Simulation summary

(0 1 0) Sc2B3C surface in Imm2, orthorhombic by r2SCAN meta-GGA → surface energy 2.2 J/m²